compound	symmetry	case	theory	E_vac − E_VBM [eV]
(1 1 0)-oriented cubic SnPo surface	#216	12.7 Å film	HSE	4.8